Relaxed structures from a DFT study of randomly placed Cl atoms on Ni sites in NiAl (Pm-3m); 2.8 per 100 lattice sites, or 6% of the Ni sites

They can include metastable forms, forms that only their symmetry keeps from distorting, and reference structures, such as a clean host or a free molecule. Many lattices were held, and may come from another functional. Learned potentials proposed many of the starting structures, and made any amorphous part.

A periodic cell (106 Al, 6 Cl and 100 Ni atoms), relaxed in PBEsol with the lattice free:
212
Lattice="0.0009 -11.5511 5.7464 2.8965 -5.773 -11.4872 14.4893 2.8868 2.8736" pbc="T T T"
Ni 2.893 -5.782 -11.471
Al 4.444 -7.113 -10.138
Cl 2.728 -8.512 -9.022
Ni 5.906 -8.66 -8.656
Ni 11.678 -5.77 -8.65
Ni 5.648 -5.755 -8.602
Ni 2.855 -5.644 -8.569
Cl 8.536 -5.939 -8.384
Al 4.076 -9.925 -7.366
Al 4.243 -13.097 -7.256
Al 7.496 -10.065 -7.318
Al 15.788 -4.174 -7.321
Al 10.252 -7.322 -7.17
Al 13.032 -7.238 -7.205
Al 4.353 -4.267 -7.158
Al 10.224 -4.267 -7.162
Al 13.027 -4.311 -7.203
Al 4.388 -7.197 -7.141
Al 7.165 -4.202 -7.115
Al 7.136 -7.339 -7.033
Cl 5.684 -11.305 -6.337
Ni 2.752 -11.506 -5.763
Ni 8.813 -11.525 -5.762
Ni 11.602 -11.549 -5.751
Ni 14.458 -8.669 -5.762
Ni 3.002 -5.81 -5.77
Ni 11.522 -5.812 -5.837
Ni 8.744 -2.946 -5.79
Ni 14.507 -2.88 -5.818
Ni 2.9 -14.387 -5.728
Ni 5.729 -14.432 -5.744
Ni 2.736 -8.664 -5.677
Ni 8.832 -8.662 -5.748
Ni 11.637 -8.713 -5.716
Ni 8.727 -5.797 -5.663
Ni 14.343 -5.759 -5.723
Ni 5.835 -5.671 -5.724
Ni 2.844 -2.934 -5.717
Ni 11.664 -2.854 -5.688
Ni 5.75 -2.84 -5.625
Cl 5.812 -8.857 -5.163
Al 12.924 -4.412 -4.374
Al 4.32 -15.855 -4.31
Al 7.215 -15.814 -4.326
Al 4.336 -12.969 -4.296
Al 7.257 -12.97 -4.313
Al 10.173 -12.982 -4.312
Al 13.038 -12.938 -4.307
Al 10.21 -10.112 -4.28
Al 13.045 -10.129 -4.294
Al 15.886 -10.132 -4.317
Al 15.808 -7.293 -4.29
Al 10.197 -7.218 -4.274
Al 12.999 -7.247 -4.311
Al 15.949 -4.373 -4.335
Al 1.48 -4.286 -4.255
Al 4.335 -4.329 -4.271
Al 7.282 -4.322 -4.279
Al 10.151 -4.337 -4.307
Al 10.15 -1.446 -4.318
Al 12.969 -1.349 -4.342
Al 15.989 -1.345 -4.346
Al 4.106 -10.189 -4.152
Al 7.475 -10.212 -4.175
Al 4.26 -7.128 -4.225
Al 7.378 -7.113 -4.2
Cl 14.462 -2.927 -2.995
Ni 2.921 -14.382 -2.88
Ni 5.818 -14.419 -2.91
Ni 8.715 -14.351 -2.868
Ni 11.596 -14.431 -2.879
Ni 14.427 -14.345 -2.939
Ni 8.724 -8.655 -2.861
Ni 14.46 -5.882 -2.876
Ni 5.808 -5.801 -2.883
Ni 2.796 -5.746 -2.857
Ni 8.701 -2.876 -2.878
Ni 11.501 -2.874 -2.856
Ni 2.831 -11.649 -2.802
Ni 8.774 -11.63 -2.803
Ni 11.593 -11.557 -2.834
Ni 5.785 -11.539 -2.83
Ni 14.484 -11.537 -2.85
Ni 5.825 -8.657 -2.783
Ni 11.621 -8.677 -2.846
Ni 14.444 -8.706 -2.84
Ni 2.891 -8.644 -2.836
Ni 8.789 -5.734 -2.804
Ni 11.65 -5.745 -2.84
Ni 5.816 -2.993 -2.833
Ni 2.912 -2.852 -2.84
Al 4.34 -13.006 -1.403
Al 7.242 -12.992 -1.419
Al 10.179 -13.007 -1.395
Al 13.042 -12.98 -1.429
Al 15.939 -12.946 -1.449
Al 1.439 -10.105 -1.42
Al 4.334 -10.112 -1.412
Al 7.271 -10.115 -1.424
Al 10.145 -10.1 -1.431
Al 13.042 -10.124 -1.405
Al 15.909 -10.112 -1.417
Al 1.406 -7.225 -1.408
Al 4.364 -7.24 -1.443
Al 7.272 -7.231 -1.426
Al 10.19 -7.229 -1.437
Al 13.038 -7.248 -1.407
Al 15.86 -7.248 -1.374
Al 4.341 -4.358 -1.428
Al 7.262 -4.362 -1.426
Al 12.989 -4.377 -1.36
Al 1.427 -4.32 -1.428
Al 10.185 -4.332 -1.421
Al 7.379 -1.553 -1.388
Al 4.233 -1.546 -1.372
Al 1.418 -1.435 -1.435
Al 10.158 -1.427 -1.405
Al 12.982 -1.385 -1.368
Al 15.935 -4.366 -1.347
Ni 2.925 -5.841 -0.067
Ni 5.797 -11.563 -0.04
Ni 8.69 -11.563 0.022
Ni 11.56 -11.51 -0.025
Ni 5.818 -8.707 0.043
Ni 11.606 -8.679 0.009
Ni 14.486 -8.692 0.048
Ni 2.874 -8.636 -0.032
Ni 8.736 -8.647 -0.03
Ni 5.809 -5.816 -0.035
Ni 8.741 -5.797 -0.037
Ni 11.59 -5.833 0.04
Ni 14.455 -5.741 0
Ni 2.793 -2.956 0.04
Ni 8.794 -2.965 0.006
Ni 11.63 -2.884 -0.017
Ni 5.823 -2.826 -0.023
Ni 5.819 0.023 -0.023
Ni 8.646 0.037 -0.006
Ni 11.573 0.046 0.034
Ni 14.481 -0.028 -0.048
Ni 3.003 0.084 -0.028
Ni 14.475 -11.575 0.06
Ni 2.912 -11.533 0.051
Ni 14.464 -2.873 0.102
Al 4.282 -13.008 1.436
Al 7.308 -13.04 1.401
Al 1.434 -10.081 1.434
Al 4.307 -10.061 1.403
Al 7.307 -10.098 1.387
Al 10.168 -10.113 1.432
Al 1.441 -7.254 1.416
Al 4.353 -7.222 1.409
Al 7.292 -7.221 1.392
Al 10.153 -7.25 1.433
Al 13.045 -7.235 1.446
Al 1.525 -4.46 1.381
Al 4.377 -4.372 1.37
Al 7.285 -4.386 1.371
Al 10.163 -4.375 1.421
Al 4.312 -1.493 1.351
Al 7.334 -1.473 1.358
Al 10.166 -1.435 1.407
Al 13.016 -1.43 1.449
Al 10.156 1.46 1.433
Al 13.046 1.455 1.419
Al 1.436 -12.971 1.459
Al 13.028 -10.09 1.457
Al 15.927 -10.104 1.49
Al 13.029 -4.34 1.463
Ni 5.903 -2.986 2.722
Ni 8.698 -8.699 2.83
Ni 5.877 -8.579 2.811
Ni 2.917 -5.797 2.804
Ni 5.846 -5.822 2.832
Ni 8.725 -5.802 2.835
Ni 8.688 -2.885 2.798
Ni 11.524 -2.935 2.812
Ni 14.471 -0.009 2.803
Ni 8.823 -11.552 2.875
Ni 11.619 -11.564 2.901
Ni 2.792 -11.52 2.88
Ni 14.464 -11.453 2.909
Ni 11.58 -8.667 2.872
Ni 14.489 -8.659 2.889
Ni 2.932 -8.642 2.889
Ni 11.585 -5.799 2.861
Ni 14.455 -5.806 2.875
Ni 14.474 -2.86 2.895
Ni 11.596 -0.001 2.891
Cl 5.829 -11.56 3.214
Al 12.922 -1.565 4.237
Al 1.414 -10.104 4.317
Al 10.173 -10.09 4.325
Al 13.028 -10.071 4.332
Al 4.276 -9.991 4.332
Al 4.476 -7.28 4.27
Al 7.305 -7.216 4.298
Al 10.151 -7.228 4.288
Al 13.015 -7.234 4.304
Al 7.33 -4.355 4.265
Al 13.003 -4.359 4.28
Al 10.139 -4.344 4.281
Al 7.374 -9.976 4.365
Ni 11.559 -5.778 5.714
Ni 14.421 -5.788 5.696
Ni 14.456 -2.993 5.722
Ni 5.808 -8.698 5.764
Ni 8.779 -8.596 5.78
Ni 11.604 -8.643 5.778
Ni 14.48 -8.629 5.753
Al 7.296 -10.054 7.168
Al 13.043 -7.192 7.186

A periodic cell (106 Al, 6 Cl and 100 Ni atoms), relaxed in PBEsol with the lattice free:
212
Lattice="-2.8902 5.7755 -11.5428 2.8818 -11.5514 -5.7694 -14.4377 -2.8922 -0.0055" pbc="T T T"
Al -10.173 -7.157 -15.95
Al -4.415 -7.31 -15.851
Al -12.998 -7.172 -15.916
Al -7.226 -7.195 -15.946
Al -7.249 -4.301 -15.911
Al -4.423 -4.242 -15.826
Al -1.359 -4.217 -15.844
Cl -8.811 -8.944 -14.605
Ni -11.692 -8.628 -14.455
Ni -11.531 -5.816 -14.451
Ni -5.857 -5.786 -14.538
Ni -8.667 -5.713 -14.465
Ni -0.002 -5.718 -14.526
Ni -11.544 -2.895 -14.46
Ni -8.678 -2.889 -14.462
Ni -2.891 -2.912 -14.488
Ni -14.388 -5.708 -14.417
Ni -14.423 -2.895 -14.447
Ni -5.825 -2.838 -14.437
Ni -2.775 -5.704 -14.348
Al -4.363 -6.998 -13.139
Al -13.006 -10.087 -12.983
Al -13.046 -7.222 -13.003
Al -10.132 -7.18 -12.981
Al -7.198 -7.218 -12.992
Al -1.319 -7.121 -13.038
Al -12.963 -4.318 -13.019
Al -10.122 -4.335 -13.03
Al -7.208 -4.326 -13.034
Al -4.344 -4.262 -13.031
Al -1.402 -4.275 -12.979
Al -15.92 -1.479 -13.027
Al -12.976 -1.454 -13.021
Al -10.133 -1.45 -13.027
Al -4.324 -1.454 -13.011
Al -1.451 -1.451 -13.024
Al -7.219 -1.448 -13.02
Al -7.227 1.395 -12.993
Al -4.302 1.391 -13.001
Al -10.193 -10.139 -12.894
Cl -2.992 -8.645 -12.033
Ni -14.439 -2.897 -11.657
Ni -8.668 -2.908 -11.674
Ni -11.575 2.89 -11.713
Ni -11.54 -8.625 -11.581
Ni -11.608 -5.827 -11.627
Ni -8.609 -5.807 -11.59
Ni -5.698 -5.655 -11.573
Ni -2.895 -2.889 -11.592
Ni -14.506 -0.109 -11.589
Ni -8.636 -0.075 -11.581
Ni -5.75 -0.038 -11.58
Ni -11.558 0.102 -11.637
Ni -5.751 2.746 -11.594
Ni -2.947 2.927 -11.599
Ni 0.054 -8.62 -11.472
Ni -0.018 -5.783 -11.506
Ni -14.422 -5.727 -11.541
Ni -2.911 -5.639 -11.54
Ni -11.549 -2.906 -11.513
Ni -5.808 -2.863 -11.54
Ni -2.848 -0.045 -11.533
Ni -14.436 2.899 -11.537
Ni -8.664 2.903 -11.54
Ni -8.747 -8.624 -11.448
Cl -5.56 -8.636 -11.028
Al -10.163 -4.462 -10.253
Al -12.954 -4.391 -10.165
Al -7.181 -4.342 -10.165
Al -1.466 -1.497 -10.155
Al -12.944 -1.392 -10.214
Al -10.176 -1.364 -10.231
Al -13.115 1.356 -10.243
Al -10.042 1.406 -10.227
Al -1.533 1.489 -10.175
Al -12.984 -10.075 -10.084
Al -10.157 -10.075 -10.061
Al -12.994 -7.216 -10.109
Al -10.154 -7.2 -10.076
Al -1.43 -7.175 -10.051
Al -4.31 -4.253 -10.084
Al -1.425 -4.296 -10.109
Al -4.325 -1.463 -10.128
Al -7.198 -1.421 -10.139
Al -15.897 1.423 -10.121
Al -7.204 1.396 -10.134
Al -4.33 1.392 -10.109
Al -7.281 -10.172 -9.992
Al -7.307 -7.121 -10.029
Al -4.218 4.229 -10.032
Al -4.237 -10.318 -9.932
Al -4.256 -6.974 -9.943
Ni -5.781 2.892 -8.782
Ni -11.547 -11.525 -8.668
Ni -8.651 -8.646 -8.666
Ni -11.554 -5.704 -8.651
Ni -5.853 -5.709 -8.652
Cl -8.972 -2.971 -8.694
Ni -11.52 -2.939 -8.651
Ni -5.77 -0.09 -8.656
Ni -2.924 -0.085 -8.687
Ni -14.42 0.121 -8.651
Ni -8.796 0.077 -8.685
Ni -5.812 -11.576 -8.647
Ni -8.721 -11.542 -8.616
Ni -11.568 -8.621 -8.65
Ni -5.753 -8.634 -8.576
Ni -2.933 -8.622 -8.636
Ni -0.025 -8.645 -8.647
Ni -8.719 -5.818 -8.584
Ni -2.798 -5.67 -8.625
Ni 0.013 -5.731 -8.638
Ni -5.729 -2.888 -8.648
Ni 0.01 -2.947 -8.645
Cl -14.367 -2.755 -8.608
Ni -2.856 -2.845 -8.644
Ni -11.568 -0.19 -8.64
Ni -8.589 2.845 -8.638
Ni -2.84 2.784 -8.571
Al -1.467 -10.041 -7.252
Al 1.465 -10.049 -7.255
Al -7.253 1.226 -7.324
Al -4.263 1.31 -7.263
Al -10.112 -12.985 -7.219
Al -12.991 -10.071 -7.236
Al -10.131 -10.073 -7.22
Al -7.219 -10.095 -7.204
Al -4.356 -10.104 -7.202
Al -12.983 -7.217 -7.201
Al -10.134 -7.228 -7.196
Al -7.214 -7.211 -7.19
Al -4.328 -7.181 -7.189
Al -1.45 -7.18 -7.216
Al -4.309 -4.333 -7.203
Al -1.427 -4.309 -7.174
Al -7.188 -1.497 -7.174
Al -4.316 -1.494 -7.182
Al -12.959 -4.406 -7.128
Al -10.192 -4.432 -7.063
Al -7.184 -4.365 -7.141
Al -1.491 -1.502 -7.126
Al -12.932 -1.371 -7.082
Al -10.155 -1.366 -7.079
Al -10.055 1.473 -7.12
Al -1.48 1.474 -7.107
Ni -5.798 -11.591 -5.782
Ni -11.583 -11.543 -5.818
Ni -8.691 -11.502 -5.822
Ni -2.967 -11.519 -5.813
Ni -2.863 -8.666 -5.806
Ni -8.665 -8.649 -5.797
Ni 0.008 -8.559 -5.801
Ni -2.878 -5.773 -5.759
Ni 0 -5.772 -5.773
Ni -8.665 -5.748 -5.765
Ni -11.574 -2.901 -5.79
Ni -5.781 -2.92 -5.765
Ni 0.007 -2.867 -5.762
Ni -11.558 -8.663 -5.747
Ni -5.783 -8.647 -5.748
Ni -11.582 -5.863 -5.666
Ni -5.747 -5.775 -5.748
Ni -2.907 -2.936 -5.711
Ni -8.58 -0.152 -5.726
Ni -5.763 -0.111 -5.721
Ni -14.478 -0.048 -5.732
Ni -2.883 0.006 -5.744
Ni -11.536 0.163 -5.726
Ni -14.436 -2.892 -5.632
Ni -8.675 -2.905 -5.628
Cl -0.041 -11.63 -5.543
Al -10.094 -10.104 -4.354
Al -7.237 -10.094 -4.361
Al -13.023 -7.254 -4.318
Al -10.086 -7.234 -4.324
Al -7.225 -7.212 -4.342
Al -4.323 -7.215 -4.345
Al -1.454 -7.205 -4.337
Al 1.453 -7.201 -4.334
Al -7.209 -4.364 -4.309
Al -4.327 -4.357 -4.31
Al -12.999 -4.344 -4.289
Al -10.146 -4.348 -4.294
Al -1.439 -4.341 -4.32
Al -10.154 -1.454 -4.295
Al -7.183 -1.513 -4.263
Al -4.313 -1.494 -4.314
Al -1.449 -1.47 -4.309
Al -12.987 -1.43 -4.294
Al -4.308 1.436 -4.298
Al -1.447 1.446 -4.28
Ni -11.571 -5.825 -2.885
Ni -8.669 -5.769 -2.904
Ni -5.77 -5.81 -2.895
Ni -2.877 -5.775 -2.888
Ni -0.007 -5.816 -2.904
Ni -11.587 -2.896 -2.883
Ni -8.686 -2.902 -2.895
Ni -5.774 -2.946 -2.885
Ni 0.009 -2.918 -2.909
Ni -2.872 -0.026 -2.927
Ni -14.471 -2.894 -2.835
Ni -2.873 -2.915 -2.846
Ni -5.642 -0.055 -2.797
Al -12.984 -4.355 -1.452
Al -10.158 -4.343 -1.49
Al -7.195 -4.342 -1.486
Al -7.218 -1.451 -1.475
Al -4.346 -1.545 -1.477
Al -1.41 -1.492 -1.496
Al -10.145 -1.44 -1.472
Ni -14.344 -2.881 -0.034

A periodic cell (106 Al, 6 Cl and 100 Ni atoms), relaxed in PBEsol with the lattice free:
212
Lattice="0.0004 -5.7979 11.5723 -8.6026 8.7027 5.7888 -11.4671 -8.6996 -2.8947" pbc="T T T"
Al -12.932 -7.284 -1.426
Al -10.092 -7.347 -1.399
Ni -11.485 -8.716 -0.007
Ni -14.328 -5.805 -0.015
Ni -11.42 -5.802 -0.024
Ni -8.6 -2.872 0.003
Ni -8.598 -5.8 0.093
Ni -5.664 -2.82 0.081
Al -10.061 -7.263 1.422
Al -12.874 -7.221 1.421
Al -4.304 -4.365 1.42
Al -12.918 -4.344 1.399
Al -10.011 -4.321 1.42
Al -12.915 -1.412 1.444
Al -10.017 -1.407 1.438
Al -1.427 -1.444 1.42
Al -15.753 -4.377 1.454
Al -7.151 -4.318 1.453
Al -15.724 -1.531 1.509
Al -7.162 -1.435 1.469
Al -4.287 -1.405 1.454
Al -4.284 1.455 1.451
Ni -8.614 -8.709 2.739
Ni -5.761 -5.834 2.791
Ni -11.477 -5.667 2.816
Ni -11.471 -2.867 2.776
Ni -2.867 -2.895 2.759
Ni -14.435 0.085 2.77
Ni -5.757 0.074 2.847
Ni -11.522 -8.758 2.935
Ni -14.348 -5.85 2.877
Ni -8.55 -5.845 2.869
Ni -17.207 -2.899 2.857
Ni -14.272 -2.946 2.929
Ni -8.621 -2.879 2.897
Ni -5.69 -2.886 2.917
Ni -11.467 -0.012 2.912
Ni -2.865 -0.016 2.931
Ni -8.552 0.065 2.868
Ni -8.614 2.913 2.903
Ni -5.757 2.885 2.907
Ni -17.221 -0.134 2.96
Al -10.092 -10.232 4.206
Al -10.114 -7.132 4.157
Al -4.398 -4.47 4.227
Al -12.983 -1.357 4.227
Al -12.903 -10.177 4.344
Al -12.867 -7.2 4.275
Al -7.13 -7.182 4.309
Al -12.928 -4.395 4.274
Al -9.986 -4.365 4.253
Al -15.786 -4.344 4.314
Al -7.163 -4.332 4.299
Al -15.771 -1.491 4.339
Al -9.97 -1.371 4.255
Al -7.147 -1.415 4.322
Al -4.361 -1.366 4.268
Al -1.403 -1.396 4.274
Al -12.901 1.462 4.323
Al -10.023 1.464 4.333
Al -4.319 1.467 4.319
Al -10.04 4.348 4.34
Al -12.895 4.37 4.341
Al -18.669 -1.508 4.356
Al -15.654 1.287 4.439
Al -7.16 1.436 4.37
Al -7.191 4.326 4.352
Cl -2.909 -3.111 5.536
Cl -8.975 -8.513 5.668
Ni -17.215 -0.011 5.749
Ni -2.852 0.079 5.74
Ni -11.423 -11.554 5.782
Ni -11.392 -8.691 5.781
Ni -11.462 -5.913 5.773
Ni -5.74 -5.777 5.786
Ni -14.292 -5.646 5.78
Ni -8.626 -5.615 5.781
Ni -17.219 -2.919 5.779
Ni -14.401 -2.891 5.766
Ni -8.523 -2.873 5.771
Ni -5.803 -2.912 5.766
Cl -11.481 -2.826 5.76
Ni -14.251 -0.109 5.837
Ni -5.65 -0.055 5.842
Ni -8.641 -0.048 5.783
Ni -11.479 0.1 5.768
Ni -14.345 2.894 5.756
Ni -11.475 2.902 5.78
Ni -8.605 2.878 5.781
Ni -5.756 2.942 5.768
Ni -11.483 5.786 5.779
Ni -8.659 5.759 5.823
Cl -14.285 -8.599 6.147
Al -15.776 -4.331 7.228
Al -18.641 -1.463 7.194
Al -15.783 -1.463 7.217
Al -7.158 -1.439 7.233
Al -4.258 -1.441 7.244
Al -15.754 1.415 7.189
Al -7.156 1.422 7.183
Al -12.906 1.452 7.228
Al -10.035 1.454 7.225
Al -4.327 1.505 7.187
Al -10.042 4.315 7.22
Al -7.178 4.343 7.223
Al -12.788 -10.266 7.302
Al -4.311 -7.269 7.253
Al -7.124 -7.17 7.273
Al -15.864 -7.135 7.296
Al -12.946 -4.382 7.304
Al -9.993 -4.354 7.296
Al -4.351 -4.423 7.294
Al -1.398 -4.411 7.298
Al -7.145 -4.326 7.259
Al -12.928 -1.377 7.327
Al -9.97 -1.39 7.296
Al -10.007 -10.237 7.352
Al -12.79 -7.127 7.355
Al -10.066 -7.115 7.379
Ni -11.425 -8.728 8.637
Ni -5.804 -8.721 8.638
Ni -17.264 -5.725 8.63
Ni -14.275 -2.87 8.601
Ni -5.665 -2.844 8.619
Ni -8.546 2.832 8.611
Ni -5.712 2.865 8.632
Ni -14.247 -8.762 8.711
Ni -14.379 -5.837 8.735
Ni -8.544 -5.797 8.718
Ni -2.882 -5.796 8.66
Ni -2.836 -3.001 8.741
Ni -17.189 -2.911 8.719
Ni -8.618 -2.9 8.653
Ni -14.398 0.036 8.738
Ni -11.442 -0.027 8.654
Ni -8.575 0.037 8.705
Ni -5.824 0.018 8.706
Ni -11.479 2.889 8.685
Ni -8.652 5.779 8.688
Ni -11.526 -11.672 8.787
Ni -8.606 -8.559 8.787
Ni -5.715 -5.807 8.757
Ni -11.467 -5.619 8.764
Ni -11.471 -2.88 8.794
Cl -8.375 -11.577 9.128
Al -9.948 4.202 10.017
Al -15.671 -7.381 10.058
Al -4.303 -7.254 10.129
Al -12.861 -7.238 10.123
Al -18.718 -4.294 10.075
Al -15.684 -4.268 10.058
Al -7.146 -4.311 10.122
Al -15.732 -1.461 10.077
Al -10.036 -1.454 10.133
Al -7.173 -1.467 10.124
Al -12.892 1.435 10.101
Al -10.034 1.426 10.114
Al -7.188 1.463 10.141
Al -7.159 4.332 10.075
Al -12.901 -10.146 10.161
Al -10.116 -10.037 10.208
Al -10.052 -7.187 10.165
Al -7.139 -7.207 10.183
Al -4.303 -4.365 10.16
Al -1.424 -4.387 10.155
Al -12.931 -4.288 10.183
Al -9.997 -4.309 10.176
Al -4.377 -1.541 10.197
Al -12.924 -1.448 10.16
Al -7.05 -9.987 10.251
Cl -17.208 -6.027 11.314
Ni -17.233 -2.896 11.528
Ni -8.655 -0.05 11.524
Ni -8.596 5.758 11.451
Ni -14.354 -8.676 11.614
Ni -11.51 -8.629 11.601
Ni -14.247 -5.802 11.553
Ni -11.46 -5.756 11.588
Ni -8.6 -5.773 11.588
Ni -5.735 -5.773 11.592
Ni -2.857 -5.806 11.578
Ni -11.467 -2.862 11.602
Ni -8.59 -2.882 11.577
Ni -5.752 -2.933 11.615
Ni -2.855 -2.884 11.555
Ni -14.287 0.045 11.553
Ni -11.489 -0.021 11.571
Ni -5.712 0.002 11.554
Ni -11.465 2.758 11.578
Ni -8.613 2.916 11.622
Ni -14.45 -2.883 11.66
Al -7.279 1.324 12.93
Al -18.653 -4.357 13.035
Al -15.832 -4.355 12.997
Al -12.894 -4.318 13.024
Al -10.033 -4.329 13.03
Al -7.182 -4.322 13.012
Al -7.176 -1.465 13.008
Al -4.294 -1.482 13.024
Al -15.8 -1.364 12.991
Al -12.905 -1.436 13.033
Al -10.032 -1.439 13.039
Al -10.054 1.403 13.029
Ni -20.02 -5.793 14.427
Ni -14.246 -2.877 14.478
Ni -11.438 -2.897 14.461
Ni -5.73 -0.143 14.469
Ni -11.476 0.015 14.493
Ni -8.57 -0.01 14.489
Ni -8.69 2.833 14.503
Al -10.058 1.428 15.93
Al -7.224 1.365 15.975
